{"compound": "YSc6Mg", "space_group": "P-6m2", "method": "r²SCAN", "volume [Å³/atom]": 26}
{"compound": "Ti5Ir3", "space_group": "P4/mmm", "method": "r²SCAN", "unscreened plasma energy of free electrons [eV]": 3.04, "least unscreened plasma energy over polarisations [eV]": 1.85, "lowest plasmon [eV]": 13.62, "sunlight absorbed by an opaque piece [%]": 42, "daylight through a 10 nm film [%]": 15, "width of hyperbolic range [eV]": 0.00}
{"compound": "TaP3", "space_group": "Imm2", "method": "r²SCAN", "permittivity at 633 nm (ε1)": 15, "permittivity at 633 nm (ε2)": 11}
{"compound": "SbCNS3F6", "space_group": "P-1", "method": "r²SCAN+rVV10", "hole mass (at 31° from the normal to the bc plane) [m_e]": 6.9, "hole mass (at 7° from [10−1]) [m_e]": 20}